{"formula": "W(C6H6)(CO)3 as a crystalline solid", "case": "molecular solid, P21/m, 2 f.u. per primitive cell", "xc": "PBE0-D4//rev-vdW-DF2", "remark": "the same calculation in rev-vdW-DF2 missed its lab check on differences between like compounds; melting and decomposition are ignored; this method overstates metal-organics' vapor pressures, on average over tenfold; a very soft mode may overstate the entropy and pressure", "log10 of the vapor pressure in Pa (25 °C)": -2.8, "log10 of the vapor pressure in Pa (100 °C)": 0.8, "log10 of the vapor pressure in Pa (150 °C)": 2.5, "log10 of the vapor pressure in Pa (200 °C)": 3.8, "sublimation temperature at a vapor pressure of 1 Torr [K]": 411}
{"formula": "Mo(C6H6)2 as a crystalline solid", "case": "molecular crystal, space group Pa-3, 4 formula units per primitive cell, hypothetical packing copied from the Cr analogue", "xc": "rev-vdW-DF2", "remark": "this method missed its lab check on differences between like compounds; melting and decomposition are ignored; this method overstates metal-organics' vapor pressures, on average over tenfold; the crystal wasn't fully relaxed; this functional's sublimation energies depend on the pseudopotentials", "log10 of the vapor pressure in Pa (25 °C)": -2.2, "log10 of the vapor pressure in Pa (75 °C)": 0.1, "log10 of the vapor pressure in Pa (125 °C)": 1.9, "log10 of the vapor pressure in Pa (175 °C)": 3.2, "sublimation temperature at a vapor pressure of 1 Torr [K]": 407}
{"formula": "solid Sn(PMe3)2Cl4", "case": "molecular solid, P21/c, 2 f.u. per primitive cell", "xc": "r²SCAN+rVV10//rev-vdW-DF2", "remark": "the same calculation in rev-vdW-DF2 missed its lab check on differences between like compounds; melting and decomposition are ignored; a very soft mode may overstate the entropy and pressure", "log10 of the vapor pressure in Pa (25 °C)": -9.1, "log10 of the vapor pressure in Pa (200 °C)": 0.6, "log10 of the vapor pressure in Pa (250 °C)": 2.2, "log10 of the vapor pressure in Pa (300 °C)": 3.5, "sublimation temperature at a vapor pressure of 1 Torr [K]": 520}
{"formula": "solid Ga2(mmp)2Cl4", "case": "molecular solid, P21/c, 2 f.u. per primitive cell", "xc": "r²SCAN+rVV10//rev-vdW-DF2", "remark": "the same calculation in rev-vdW-DF2 missed its lab check on differences between like compounds; melting and decomposition are ignored", "log10 of the vapor pressure in Pa (25 °C)": -7.8, "log10 of the vapor pressure in Pa (150 °C)": -0.3, "log10 of the vapor pressure in Pa (200 °C)": 1.6, "log10 of the vapor pressure in Pa (250 °C)": 3.1, "sublimation temperature at a vapor pressure of 1 Torr [K]": 489}
{"formula": "solid Si2I6", "case": "molecular crystal, space group R-3, 1 formula unit per primitive cell", "xc": "rev-vdW-DF2", "remark": "this method missed its lab check on differences between like compounds; melting and decomposition are ignored; this functional's sublimation energies depend on the pseudopotentials", "log10 of the vapor pressure in Pa (25 °C)": -4.7, "log10 of the vapor pressure in Pa (125 °C)": 0.2, "log10 of the vapor pressure in Pa (175 °C)": 1.9, "log10 of the vapor pressure in Pa (225 °C)": 3.2, "sublimation temperature at a vapor pressure of 1 Torr [K]": 457}
{"formula": "Al(C7H13N)Cl2H(cr) (SMILES code C1CN2CCC1CC2 for C7H13N)", "case": "molecular crystal, space group P21/c, hypothetical packing copied from the Ga analogue", "xc": "r²SCAN-D4//rev-vdW-DF2", "remark": "the same calculation in rev-vdW-DF2 missed its lab check on differences between like compounds; melting and decomposition are ignored; this method overstates metal-organics' vapor pressures, on average over tenfold", "log10 of the vapor pressure in Pa (25 °C)": -1.5, "log10 of the vapor pressure in Pa (100 °C)": 1.8, "log10 of the vapor pressure in Pa (150 °C)": 3.4, "log10 of the vapor pressure in Pa (200 °C)": 4.6, "sublimation temperature at a vapor pressure of 1 Torr [K]": 382}
{"formula": "solid Mo(C8H10)(CO)3 (C8H10 has SMILES Cc1cccc(C)c1)", "case": "P21/m molecular solid, 2 f.u. in each primitive cell, hypothetical packing borrowed from the analogous chromium compound", "xc": "r²SCAN-D4//rev-vdW-DF2", "remark": "the same calculation in rev-vdW-DF2 missed its lab check on differences between like compounds; melting and decomposition are ignored; this method overstates metal-organics' vapor pressures, on average over tenfold", "log10 of the vapor pressure in Pa (25 °C)": -1.5, "log10 of the vapor pressure in Pa (75 °C)": 1.0, "log10 of the vapor pressure in Pa (125 °C)": 2.8, "log10 of the vapor pressure in Pa (175 °C)": 4.3, "sublimation temperature at a vapor pressure of 1 Torr [K]": 377}
{"formula": "solid Cu(C4H2Cl6N3)2 (C4H2Cl6N3 has SMILES N=C(N=C([NH-])C(Cl)(Cl)Cl)C(Cl)(Cl)Cl)", "case": "molecular crystal, space group P-1, Z = 1 in the primitive cell", "xc": "rev-vdW-DF2", "remark": "this method missed its lab check on differences between like compounds; melting and decomposition are ignored; this method overstates metal-organics' vapor pressures, on average over tenfold; a very soft mode may overstate the entropy and pressure; this functional's sublimation energies depend on the pseudopotentials", "log10 of the vapor pressure in Pa (25 °C)": -10.7, "log10 of the vapor pressure in Pa (200 °C)": 0.3, "log10 of the vapor pressure in Pa (250 °C)": 2.1, "log10 of the vapor pressure in Pa (300 °C)": 3.6, "sublimation temperature at a vapor pressure of 1 Torr [K]": 524}
{"formula": "solid Os(C7H8)(C6H8) (C7H8 has SMILES Cc1ccccc1, C6H8 has SMILES C1=CCCC=C1)", "case": "P-1 molecular solid, 2 f.u. in each primitive cell, hypothetical packing borrowed from the analogous ruthenium compound", "xc": "r²SCAN+rVV10//rev-vdW-DF2", "remark": "the same calculation in rev-vdW-DF2 missed its lab check on differences between like compounds; melting and decomposition are ignored", "log10 of the vapor pressure in Pa (25 °C)": -2.0, "log10 of the vapor pressure in Pa (50 °C)": -0.6, "log10 of the vapor pressure in Pa (100 °C)": 1.7, "log10 of the vapor pressure in Pa (150 °C)": 3.4, "sublimation temperature at a vapor pressure of 1 Torr [K]": 386}
{"formula": "Nb4Cl16F4 as a crystalline solid", "case": "molecular crystal, space group P-1, Z = 1 in the primitive cell", "xc": "PBE0-D4//rev-vdW-DF2", "remark": "the same calculation in rev-vdW-DF2 missed its lab check on differences between like compounds; melting and decomposition are ignored", "log10 of the vapor pressure in Pa (25 °C)": 0.8, "log10 of the vapor pressure in Pa (75 °C)": 2.8, "log10 of the vapor pressure in Pa (125 °C)": 4.3, "sublimation temperature at a vapor pressure of 1 Torr [K]": 329}
{"formula": "solid Cu2(C6H10)2(C2O4) (C6H10 has SMILES CCC#CCC, C2O4 has SMILES O=C([O-])C(=O)[O-])", "case": "molecular solid, P21/c, 2 f.u. per primitive cell", "xc": "r²SCAN+rVV10//rev-vdW-DF2", "remark": "the same calculation in rev-vdW-DF2 missed its lab check on differences between like compounds; melting and decomposition are ignored", "log10 of the vapor pressure in Pa (25 °C)": -11.8, "log10 of the vapor pressure in Pa (150 °C)": -2.2, "log10 of the vapor pressure in Pa (200 °C)": 0.2, "log10 of the vapor pressure in Pa (250 °C)": 2.1, "sublimation temperature at a vapor pressure of 1 Torr [K]": 523}
{"formula": "solid Ti2(C6H15NSi)2(NMe2)4 (C6H15NSi has SMILES CC[Si]([N-2])(CC)CC)", "case": "molecular crystal, space group P21/c, 2 formula units per primitive cell", "xc": "r²SCAN+rVV10//rev-vdW-DF2", "remark": "the same calculation in rev-vdW-DF2 missed its lab check on differences between like compounds; melting and decomposition are ignored", "log10 of the vapor pressure in Pa (25 °C)": -9.2, "log10 of the vapor pressure in Pa (200 °C)": 0.5, "log10 of the vapor pressure in Pa (250 °C)": 2.1, "log10 of the vapor pressure in Pa (300 °C)": 3.3, "sublimation temperature at a vapor pressure of 1 Torr [K]": 525}
{"formula": "MoF6 as a crystalline solid", "case": "molecular crystal, space group Pnma, Z = 4", "xc": "r²SCAN-D4//rev-vdW-DF2", "remark": "the same calculation in rev-vdW-DF2 missed its lab check on differences between like compounds; melting and decomposition are ignored; the volume may be wrong, to judge by measurements", "log10 of the vapor pressure in Pa (-175 °C)": -7.8, "log10 of the vapor pressure in Pa (-125 °C)": -0.6, "log10 of the vapor pressure in Pa (-75 °C)": 2.9, "log10 of the vapor pressure in Pa (25 °C)": 6.4, "sublimation temperature at a vapor pressure of 1 Torr [K]": 184}
{"formula": "solid Al2(C5H10N)2H4 (C5H10N has SMILES C1CC[N-]CC1)", "case": "molecular solid, P21/c, 2 f.u. per primitive cell", "xc": "r²SCAN+rVV10//rev-vdW-DF2", "remark": "the same calculation in rev-vdW-DF2 missed its lab check on differences between like compounds; melting and decomposition are ignored; a very soft mode may overstate the entropy and pressure", "log10 of the vapor pressure in Pa (25 °C)": -1.9, "log10 of the vapor pressure in Pa (75 °C)": 0.7, "log10 of the vapor pressure in Pa (125 °C)": 2.6, "log10 of the vapor pressure in Pa (175 °C)": 4.1, "sublimation temperature at a vapor pressure of 1 Torr [K]": 385}
{"formula": "solid Al2(NEt2)2(tBu)2Cl2", "case": "molecular solid, space group P-1, 1 formula unit in the primitive cell, assumed isostructural with the gallium analog", "xc": "rev-vdW-DF2", "remark": "this method missed its lab check on differences between like compounds; melting and decomposition are ignored; this method overstates metal-organics' vapor pressures, on average over tenfold; this functional's sublimation energies depend on the pseudopotentials", "log10 of the vapor pressure in Pa (25 °C)": -6.6, "log10 of the vapor pressure in Pa (150 °C)": 0.4, "log10 of the vapor pressure in Pa (200 °C)": 2.2, "log10 of the vapor pressure in Pa (250 °C)": 3.6, "sublimation temperature at a vapor pressure of 1 Torr [K]": 472}
{"formula": "solid Al(C2H6Se)Cl3 (C2H6Se has SMILES C[Se]C)", "case": "molecular crystal, space group Pbcm, 4 formula units per primitive cell", "xc": "r²SCAN-D4//rev-vdW-DF2", "remark": "the same calculation in rev-vdW-DF2 missed its lab check on differences between like compounds; melting and decomposition are ignored; this method overstates metal-organics' vapor pressures, on average over tenfold", "log10 of the vapor pressure in Pa (25 °C)": 1.3, "log10 of the vapor pressure in Pa (75 °C)": 3.3, "log10 of the vapor pressure in Pa (125 °C)": 4.9, "sublimation temperature at a vapor pressure of 1 Torr [K]": 317}
{"formula": "solid In(C7H14NOS)3 (C7H14NOS has SMILES CC(C)N(C(=O)[S-])C(C)C)", "case": "molecular solid, P-1, 2 f.u. per primitive cell", "xc": "rev-vdW-DF2", "remark": "this method missed its lab check on differences between like compounds; melting and decomposition are ignored; this method overstates metal-organics' vapor pressures, on average over tenfold; a very soft mode may overstate the entropy and pressure; this functional's sublimation energies depend on the pseudopotentials", "log10 of the vapor pressure in Pa (25 °C)": -11.9, "log10 of the vapor pressure in Pa (200 °C)": 0.4, "log10 of the vapor pressure in Pa (250 °C)": 2.4, "log10 of the vapor pressure in Pa (300 °C)": 4.0, "sublimation temperature at a vapor pressure of 1 Torr [K]": 516}
{"formula": "solid Cu(C14H28N3OS)2 (C14H28N3OS has SMILES CC(C)N(C(=O)N=C([S-])N(C(C)C)C(C)C)C(C)C)", "case": "molecular crystal, space group P-1, Z = 1 in the primitive cell", "xc": "r²SCAN+rVV10//rev-vdW-DF2", "remark": "the same calculation in rev-vdW-DF2 missed its lab check on differences between like compounds; melting and decomposition are ignored; a very soft mode may overstate the entropy and pressure", "log10 of the vapor pressure in Pa (25 °C)": -15.0, "log10 of the vapor pressure in Pa (200 °C)": -1.2, "log10 of the vapor pressure in Pa (250 °C)": 1.1, "log10 of the vapor pressure in Pa (300 °C)": 2.9, "sublimation temperature at a vapor pressure of 1 Torr [K]": 551}
{"formula": "solid Cu2(iPr-guan)2", "case": "molecular solid, SG C2221, 2 f.u./primitive cell", "xc": "r²SCAN+rVV10//rev-vdW-DF2", "remark": "the same calculation in rev-vdW-DF2 missed its lab check on differences between like compounds; melting and decomposition are ignored", "log10 of the vapor pressure in Pa (25 °C)": -5.7, "log10 of the vapor pressure in Pa (100 °C)": -1.1, "log10 of the vapor pressure in Pa (150 °C)": 1.1, "log10 of the vapor pressure in Pa (200 °C)": 2.8, "sublimation temperature at a vapor pressure of 1 Torr [K]": 452}
{"formula": "solid Zn(hmds)2", "case": "molecular solid, P21/c, 4 f.u. per primitive cell", "xc": "r²SCAN+rVV10//rev-vdW-DF2", "remark": "the same calculation in rev-vdW-DF2 missed its lab check on differences between like compounds; melting and decomposition are ignored; a very soft mode may overstate the entropy and pressure", "log10 of the vapor pressure in Pa (25 °C)": -0.5, "log10 of the vapor pressure in Pa (75 °C)": 2.3, "log10 of the vapor pressure in Pa (125 °C)": 4.3, "sublimation temperature at a vapor pressure of 1 Torr [K]": 345}
{"formula": "solid Ni(S2CNEt2)2", "case": "molecular solid, P21/c, 2 f.u. per primitive cell", "xc": "rev-vdW-DF2", "remark": "this method missed its lab check on differences between like compounds; melting and decomposition are ignored; this method overstates metal-organics' vapor pressures, on average over tenfold; this functional's sublimation energies depend on the pseudopotentials", "log10 of the vapor pressure in Pa (25 °C)": -10.4, "log10 of the vapor pressure in Pa (225 °C)": 0.9, "log10 of the vapor pressure in Pa (275 °C)": 2.4, "log10 of the vapor pressure in Pa (325 °C)": 3.7, "sublimation temperature at a vapor pressure of 1 Torr [K]": 538}
{"formula": "solid Sb4O6 (SMILES [O]1[Sb]2[O][Sb]3[O][Sb]1[O][Sb]([O]2)[O]3)", "case": "molecular crystal, space group Fd-3m, 2 formula units per primitive cell", "xc": "PBE0-D4//rev-vdW-DF2", "remark": "the same calculation in rev-vdW-DF2 missed its lab check on differences between like compounds; melting and decomposition are ignored", "log10 of the vapor pressure in Pa (25 °C)": -27.0, "log10 of the vapor pressure in Pa (550 °C)": -0.3, "log10 of the vapor pressure in Pa (600 °C)": 0.5, "log10 of the vapor pressure in Pa (650 °C)": 1.2, "sublimation temperature at a vapor pressure of 1 Torr [K]": 990}
{"formula": "solid Ga(hfac)3", "case": "P21/c molecular solid, 4 f.u. in each primitive cell, hypothetical packing borrowed from the analogous chromium compound", "xc": "PBE0-D4//rev-vdW-DF2", "remark": "the same calculation in rev-vdW-DF2 missed its lab check on differences between like compounds; melting and decomposition are ignored; this method overstates metal-organics' vapor pressures, on average over tenfold; a very soft mode may overstate the entropy and pressure", "log10 of the vapor pressure in Pa (0 °C)": 2.0, "log10 of the vapor pressure in Pa (25 °C)": 3.7, "log10 of the vapor pressure in Pa (50 °C)": 5.1, "log10 of the vapor pressure in Pa (100 °C)": 7.3, "sublimation temperature at a vapor pressure of 1 Torr [K]": 275}
{"formula": "solid Ti(C7H7)(C5H4Me) (C7H7 has SMILES C1=CC=C[CH-]C=C1)", "case": "P21/c molecular solid, 4 f.u. in each primitive cell, hypothetical packing borrowed from the analogous zirconium compound", "xc": "r²SCAN+rVV10//rev-vdW-DF2", "remark": "the same calculation in rev-vdW-DF2 missed its lab check on differences between like compounds; melting and decomposition are ignored; a very soft mode may overstate the entropy and pressure", "log10 of the vapor pressure in Pa (25 °C)": -2.3, "log10 of the vapor pressure in Pa (50 °C)": -1.0, "log10 of the vapor pressure in Pa (100 °C)": 1.2, "log10 of the vapor pressure in Pa (150 °C)": 2.9, "sublimation temperature at a vapor pressure of 1 Torr [K]": 399}
{"formula": "solid Tl(Me)3", "case": "molecular crystal, space group P-1", "xc": "rev-vdW-DF2", "remark": "this method missed its lab check on differences between like compounds; melting and decomposition are ignored; this method overstates metal-organics' vapor pressures, on average over tenfold; this functional's sublimation energies depend on the pseudopotentials", "log10 of the vapor pressure in Pa (-75 °C)": -0.9, "log10 of the vapor pressure in Pa (-25 °C)": 2.3, "log10 of the vapor pressure in Pa (25 °C)": 4.3, "sublimation temperature at a vapor pressure of 1 Torr [K]": 245}
{"formula": "Sn(NO3)4 as a crystalline solid", "case": "molecular solid, P21/c, 4 f.u. per primitive cell", "xc": "r²SCAN-D4//rev-vdW-DF2", "remark": "the same calculation in rev-vdW-DF2 missed its lab check on differences between like compounds; melting and decomposition are ignored", "log10 of the vapor pressure in Pa (-25 °C)": -0.9, "log10 of the vapor pressure in Pa (25 °C)": 1.9, "log10 of the vapor pressure in Pa (75 °C)": 3.9, "sublimation temperature at a vapor pressure of 1 Torr [K]": 303}
{"formula": "solid C6H18SSi2 (SMILES C[Si](C)(C)S[Si](C)(C)C)", "case": "molecular solid, C2/c, 2 f.u. per primitive cell", "xc": "r²SCAN+rVV10//rev-vdW-DF2", "remark": "the same calculation in rev-vdW-DF2 missed its lab check on differences between like compounds; melting and decomposition are ignored", "log10 of the vapor pressure in Pa (-25 °C)": 0.8, "log10 of the vapor pressure in Pa (25 °C)": 3.3, "log10 of the vapor pressure in Pa (75 °C)": 5.1, "sublimation temperature at a vapor pressure of 1 Torr [K]": 272}
{"formula": "solid Ga(dmae)2Cl", "case": "molecular crystal, space group Pna21, 4 formula units per primitive cell, an ordered model of a disordered crystal", "xc": "rev-vdW-DF2", "remark": "this method missed its lab check on differences between like compounds; melting and decomposition are ignored; this method overstates metal-organics' vapor pressures, on average over tenfold; this functional's sublimation energies depend on the pseudopotentials", "log10 of the vapor pressure in Pa (25 °C)": -2.4, "log10 of the vapor pressure in Pa (75 °C)": 0.2, "log10 of the vapor pressure in Pa (125 °C)": 2.1, "log10 of the vapor pressure in Pa (175 °C)": 3.6, "sublimation temperature at a vapor pressure of 1 Torr [K]": 399}
{"formula": "solid B3N3H3Br3 (SMILES BrB1NB(Br)NB(Br)N1)", "case": "molecular crystal, space group Pnma, Z = 4", "xc": "r²SCAN-D4//rev-vdW-DF2", "remark": "the same calculation in rev-vdW-DF2 missed its lab check on differences between like compounds; melting and decomposition are ignored", "log10 of the vapor pressure in Pa (25 °C)": 0.6, "log10 of the vapor pressure in Pa (50 °C)": 1.7, "log10 of the vapor pressure in Pa (100 °C)": 3.4, "log10 of the vapor pressure in Pa (150 °C)": 4.7, "sublimation temperature at a vapor pressure of 1 Torr [K]": 334}
{"formula": "W2(O2CCF3)4 as a crystalline solid", "case": "molecules joined by long bonds, space group P-1, 1 formula unit per primitive cell, hypothetical packing copied from the Mo analogue", "xc": "r²SCAN+rVV10//rev-vdW-DF2", "remark": "the same calculation in rev-vdW-DF2 missed its lab check on differences between like compounds; melting and decomposition are ignored; a very soft mode may overstate the entropy and pressure", "log10 of the vapor pressure in Pa (25 °C)": -9.8, "log10 of the vapor pressure in Pa (50 °C)": -7.5, "log10 of the vapor pressure in Pa (100 °C)": -4.0, "log10 of the vapor pressure in Pa (150 °C)": -1.3, "sublimation temperature at a vapor pressure of 1 Torr [K]": 512}
{"formula": "solid Zr(C13H14)Br2 (C13H14 has SMILES CC(C)(c1ccc[cH-]1)c1ccc[cH-]1)", "case": "molecular solid, P21/m, 2 f.u. per primitive cell", "xc": "PBE0-D4//rev-vdW-DF2", "remark": "the same calculation in rev-vdW-DF2 missed its lab check on differences between like compounds; melting and decomposition are ignored; this method overstates metal-organics' vapor pressures, on average over tenfold", "log10 of the vapor pressure in Pa (25 °C)": -3.5, "log10 of the vapor pressure in Pa (150 °C)": 2.1, "log10 of the vapor pressure in Pa (200 °C)": 3.4, "log10 of the vapor pressure in Pa (250 °C)": 4.5, "sublimation temperature at a vapor pressure of 1 Torr [K]": 425}
{"formula": "solid Si2H6O (SMILES [SiH3]O[SiH3])", "case": "molecular solid, SG P212121, 4 f.u./primitive cell", "xc": "r²SCAN+rVV10//rev-vdW-DF2", "remark": "the same calculation in rev-vdW-DF2 missed its lab check on differences between like compounds; melting and decomposition are ignored", "log10 of the vapor pressure in Pa (-150 °C)": -3.0, "log10 of the vapor pressure in Pa (-100 °C)": 2.1, "log10 of the vapor pressure in Pa (-50 °C)": 4.9, "log10 of the vapor pressure in Pa (25 °C)": 7.2, "sublimation temperature at a vapor pressure of 1 Torr [K]": 173}